Computed values

| Compound | Case | Functional | Remark | Result |
|---|---|---|---|---|
| gaseous GaH2(hmds) | name: (bis(trimethylsilyl)amido)dihydridogallium | G0W0@ωB97X-D3(BJ)//ωB97X-D3(BJ) | not checked against measurements | EB of occupied level 14 (numbered from the HOMO, degenerate levels grouped) 16.3 eV; EB of occupied level 15 (numbered from the HOMO, degenerate levels grouped) 21.9 eV; EB of occupied level 16 (numbered from the HOMO, degenerate levels grouped) 22.5 eV; EB of occupied level 17 (numbered from the HOMO, degenerate levels grouped) 22.8 eV; EB of occupied level 18 (numbered from the HOMO, degenerate levels grouped) 24.7 eV; EB of occupied level 19 (numbered from the HOMO, degenerate levels grouped) 26.0 eV |
| gaseous AlMe2(CH2tBu) | name: dimethyl(neopentyl)aluminium | G0W0@ωB97X-D3(BJ)//ωB97X-D3(BJ) | not checked against measurements | EB of occupied level 14 (numbered from the HOMO, degenerate levels grouped) 25.6 eV |
| gaseous GaH3(OMe2) | name: (dimethyl ether)trihydridogallium | G0W0@ωB97X-D3(BJ)//ωB97X-D3(BJ) | not checked against measurements | EB of occupied level 14 (numbered from the HOMO, degenerate levels grouped) 33.3 eV |